A (11-20) slab of Nb3Sn2V4 [#164] (thickness t = 9.0 Å) was studied in PBEsol, where its E_vac − E_F equals 4.35 eV.
The (001) surface of K2NbCl2Br4 [C2/m] (5.9 Å film) was studied in r2SCAN, where its E_vac − E_F equals 4.23 eV.
Within PBEsol, the (100) surface of SrAgIn2Sn [I4mm] (9.2 Å film) is found to have an E_vac − E_F of 3.79 eV.
A (100) slab of Nb2Si2W [#127] (thickness t = 9.8 Å) was studied in r2SCAN+SOC, where its E_vac − E_F equals 4.40 eV.
Within MS-B86bl, a (101) slab of PSnSr4 [#123] (thickness t = 8.7 Å) is found to have an E_vac − E_F of 1.69 eV.
An As_{S} center (next to 2 Mo and 1 W) in a sheet of MoS2Se2W (substituted fraction x = 1/12) was studied in r2SCAN (remark: doubtful), where its E_vac − E_F equals 5.36 eV.
Within LDA, a (110) slab of LiPdScSn [#216] (thickness t = 11.4 Å) is found to have an E_vac − E_F of 2.64 eV.
A (100) slab of La2Ni2Sn [#127] (thickness t = 11.2 Å) was studied in PBEsol, where its E_vac − E_F equals 2.55 eV.
Within rVV10+SOC, a (110) slab of AlAuTi [#107] (thickness t = 4.1 Å) is found to have an E_vac − E_F of 4.55 eV.
Within r2SCAN, a thin (001)-oriented layer of Ga2NY4 (~15 Å thick, indexed on the ordered crystal's axes) is found to have an E_vac − E_F of 2.83 eV.
Within vdW-DF3-opt1, a (010) slab of P3Tc [#62] (thickness t = 7.7 Å) is found to have an E_vac − E_F of 4.86 eV.
Within r2SCAN, a (100) slab of rutile O2Ru (thickness t = 11.2 Å) is found to have an E_vac − E_F of 5.81 eV. When O2Ru (P42/mnm) is measured, the work function is 5.1 eV.
A (100) slab of AuPSr [#119] (thickness t = 6.4 Å) was studied in HSE06, where its E_vac − E_F equals 3.47 eV.
The (100) surface of BaGa4 [I4/mmm] (6.8 Å film) was studied in r2SCAN, where its E_vac − E_F equals 3.70 eV.
Within mBEEF, a (100) slab of Cu2GeSSe2 [#44] (thickness t = 11.7 Å) is found to have an E_vac − E_F of 5.47 eV.
The (110) surface of BaCu4P2 [C2/m] (11.4 Å film) was studied in HSE06 (remark: doubtful), where its E_vac − E_F equals 4.61 eV.